{"formula": "bare Mo(110)", "case": "surface Mo atom (bonded to 10 Mo, and to 2 C of the adsorbate; 0.1 Å above the adsorbate-free surface's top heavy atom) beside intact adsorbed aniline, coverage 0.89 per nm²", "xc": "r2SCAN+rVV10", "Mo-Mo bond length (min) [angstrom]": 2.72, "longest Mo–Mo bond length [angstrom]": 3.16, "distance from Mo to the nearest C atom of the adsorbate [angstrom]": 2.22, "length of the longest molybdenum–carbon bond to the adsorbed species [angstrom]": 2.58}